DFT-r2SCAN run on Ge1 K4 Si1 Zn2 (space group No. 38) finished: elastic modulus c44 = 4.5 GPa, elastic modulus c55 = 21.5 GPa, elastic modulus c66 = 7.2 GPa